First-principles data

Formula & Symmetry & Case & Theory & Remark & Result \\
\hline
ordered Cd0.75Zn0.25S & P-43m & V_{S}, in the growth that favours it most & r²SCAN with HSE06 band edges & - & formation energy with Fermi level at valence band top (charge +2) -1.23 eV; formation energy with Fermi level at valence band top (charge +1) 0.46 eV; formation energy with Fermi level at valence band top (charge 0) 1.17 eV; formation energy with Fermi level at valence band top (charge -1) 4.11 eV; formation energy with Fermi level at valence band top (charge -2) 6.83 eV \\
TaKS5 & P21/c & Se_{S}, site 4e at 0.45 0.08 0.05, in the growth that favours it most & r²SCAN with HSE06 band edges & further charges may be stable & formation energy with Fermi level in mid gap 0.13 eV \\
strontium magnesium tetrafluoride & Cmc21 & F_{i} & HSE06 hybrid DFT & - & transition level above valence band (+1/0) 0.89 eV; transition level below conduction band (+1/0) 8.24 eV; transition level above valence band (0/-1) 2.31 eV; transition level below conduction band (0/-1) 6.81 eV \\
RbC4O3SF9 & P21/c & - & r²SCAN+rVV10 & - & nearest neighbours (C–F) 1.33 Å; nearest neighbours (O–S) 1.45 Å; nearest neighbours (Rb–O) 2.84 Å \\
tetragonal diplatinum silicide & - & (101) face, Pt-terminated, with Si beneath & r2SCAN meta-GGA & - & surface energy 1.41 J/m² \\
quartz (silicon(IV) oxide) & P3221 & Zr_{Si}-V_{O} complex & r2SCAN meta-GGA & - & transition level above valence band (0/-1) 5.85 eV \\
SnSr2 & Pnma & Li_{Sr}, site 4c at 0.15 0.25 0.57, in the growth that favours it most & r²SCAN with HSE06 band edges & - & formation energy with Fermi level at valence band top (charge 0) 0.67 eV; formation energy with Fermi level at valence band top (charge -1) 0.68 eV \\
Lu3B5O12 & Pmna & C on O's site, site 4g at 0.25 0.66 0.25, in the growth that favours it most & r²SCAN with HSE06 band edges & further charges may be stable & formation energy with Fermi level in mid gap 4.24 eV \\
Ag2Cu2O3 & I41/amd & (112) surface, ending in half a plane of AgCuO2 over AgCuO, from the bulk band edges & r2SCAN meta-GGA & - & ionization energy 5.37 eV \\
NbRh3 & Pm-3m & (110) surface, ending in NbRh over 2 Rh and, on the other side, ending in 2 Rh over NbRh & r2SCAN meta-GGA & - & mean surface energy 2.75 J/m²; mean tensile surface stress averaged over directions 1.8 N/m \\
Ag3Sn2Ge3P6 & I-43m & Se on P's site, in the growth that favours it most & r²SCAN with HSE06 band edges & further charges may be stable & formation energy with Fermi level in mid gap 1.24 eV \\
Fe6Ge2Si & P-62m & (10-10) face, Fe-terminated, with Ge beneath & r2SCAN meta-GGA & - & work function 4.62 eV \\
DyLi3Sb2 & P-3m1 & Zr_{Dy} & r²SCAN with HSE06 band edges & 4f levels left out & transition level above valence band (+1/0) 0.01 eV; transition level below conduction band (+1/0) 0.11 eV \\
ZnPt2LaSi & P4/nmm & (112) face, Si-terminated, with Pt beneath & r2SCAN meta-GGA & - & work function 3.74 eV \\
germanium(II) sulfide & P21/m & As_{Ge}, in the growth that favours it most & r²SCAN+rVV10 with HSE06 band edges & The perfect crystal gains by a distortion that a defect or a carrier set off in another calculation, so it is probably unstable at 0 K, and these numbers are for the undistorted form & formation energy with Fermi level at valence band top (charge +1) 0.86 eV \\
VSnO2 & R-3m & - & r2SCAN meta-GGA & - & sizes of spin moments (with spin-orbit coupling, V) 1.50 μB \\
cubic perovskite strontium titanium oxide & - & (110) face, terminated by half a plane of O, with SrTiO beneath & r2SCAN meta-GGA & - & outer atoms move out from slab middle (O) -0.33 Å \\
CdS0.5Te0.5 & P63mc & randomly substituted solid solution & r²SCAN+rVV10 & - & formation energy -0.62 eV per atom \\
ScVO4 & Cmcm & interstitial H & HSE06 hybrid DFT & - & transition level above valence band (+1/0) 3.08 eV; transition level below conduction band (+1/0) 1.54 eV \\
Mg2Ga2SeS4 & P-3m1 & Se vacancy, in the growth that favours it most & r²SCAN+rVV10 with HSE06 band edges & further charges may be stable & formation energy with Fermi level in mid gap 1.03 eV \\
C19H20O & Cmc21 & V_{O} & r²SCAN+rVV10 with HSE06 band edges & - & emission width at 300 K (electron capture at charge +1) 0.38 eV \\
Ca2SrBaS4 & Imma & (001) face, S-terminated, with SrCa beneath, from the bulk band edges & HSE06 hybrid DFT & - & electron affinity 2.25 eV \\
PrNaO2 & I41/amd & V_{Na}, in the growth that favours it most & r²SCAN with HSE06 band edges & further charges may be stable & formation energy with Fermi level in mid gap 0.32 eV \\
ecandrewsite (zinc metatitanate) & - & Al_{Zn} & HSE06 hybrid DFT & further charges may be stable & emission width at 300 K (hole capture at charge 0) 0.65 eV \\
PbU & I41/amd & (001) face, PbU-terminated, with PbU beneath & r2SCAN meta-GGA & - & surface energy 0.67 J/m² \\
elemental silicon & - & Ge interstitial migration, charge state 0 & r2SCAN meta-GGA & - & migration barrier (in all three dimensions) 0.45 eV \\
CaMgP2O7 & P-1 & (100) surface, ending in O over O, from the bulk band edges & HSE06 hybrid DFT & - & electron affinity 2.11 eV \\
Sc2SrF8 & C2/m & S_{F}, site 4g at 0 0.26 0, in the growth that favours it most & r²SCAN with HSE06 band edges & further charges may be stable & formation energy with Fermi level in mid gap 3.42 eV \\
CuPt-ordered GaAs0.5P0.5 & - & V_{P}^{×}, P-rich & r2SCAN meta-GGA & - & formation energy 3.98 eV \\
CdPt5As & P4/mmm & - & r2SCAN meta-GGA & - & formation energy -0.30 eV per atom \\
SnBe2GeAs4 & I-4 & Al_{Ge} & r²SCAN with HSE06 band edges & - & transition level above valence band (0/-1) 0.03 eV; transition level below conduction band (0/-1) 1.28 eV \\
lithium ditungstate & P-1 & V_{O}, site 2i at 0.08 0.71 0.87 & r²SCAN with HSE06 band edges & - & emission width at 300 K (hole capture at charge +1) 0.75 eV \\